[PET-OMAD-S (machine-learned potential)] Al3PAsSb in P3m1: cell volume per atom = 24 Å3/atom
[PBEsol] La5YAu4Cd2 in I4mm: near-Fermi-level density of states (DOS, window half-width ≈ 0.4 eV) = 0.936 states/eV per atom, Hill-averaged shear modulus GH = 18.31 GPa, Young's modulus (Voigt–Reuss–Hill average) = 50.31 GPa, c11 = 101.8 GPa, c12 = 43.92 GPa, c13 = 57.52 GPa
[HLE17] CdAt2 in P42/nmc: average electron effective mass = 0.25 m₀
[MACE-MPA-0 (machine-learned potential)] Y6NbO12 in R-3 (remark: without LO-TO splitting): highest Γ-point phonon frequency = 708 1/cm
[PBEsol] In3AlP3As in Amm2: minimum optical phonon frequency ω_min at the Γ point (imaginary modes negative) = 49.28 1/cm
[r2SCAN] Mg2CdHgZn2Te6 in P2, +2.4% biaxial strain in the (001) plane, other dimensions held: elastic strain energy = 11.23 meV per atom, ⟨σ∥⟩ (tension positive) = 2.432 GPa
[Tersoff (force field)] GeSi3 in Cmcm, (001) biaxial strain, ε = -1.5%: cell volume per atom = 20 Å3/atom
[r2SCAN] AgZrZn2 in Amm2: electron-phonon resistivity at 300 K = 39 μΩ cm
[rVV10] VNIF3 in P-1: cell volume per atom = 19 Å3/atom
[r2SCAN] TiNbMoAl in P4mm: minimum optical phonon frequency ω_min at the Γ point (imaginary modes negative) = 156.8 1/cm
[HSE06+D3] Bi2S2BrI in Pmm2: cell volume per atom = 34 Å3/atom
[PET-OMAD-S (machine-learned potential)] Al4NPAs2 in P-4m2: cell volume per atom = 18 Å3/atom